{"formula": "HfZrO4", "sg": "Pc", "case": "vacancy of O next to a vacancy of Zr, polar orthorhombic phase, Hf and Zr in alternate (001) planes, charge -1, spin 1/2, on the O site with 1 Hf and 2 Zr at a mean 2.11 Å, about C1 symmetry", "xc": "r²SCAN on HSE06 geometries", "remark": "this charge is never the stable one", "total net spin on hafnium atoms [electrons]": -0.02, "total net spin on oxygen atoms [electrons]": 1.03, "total net spin on zirconium atoms [electrons]": -0.01}
{"formula": "monoclinic HfO2", "sg": "P21/c", "case": "Ru on Hf's site, charge +2, spin 1, about C1 symmetry", "xc": "PBEsol on HSE06 geometries", "total net spin on hafnium atoms [electrons]": 0.02, "total net spin on oxygen atoms [electrons]": 0.81, "total net spin on ruthenium atoms [electrons]": 1.17}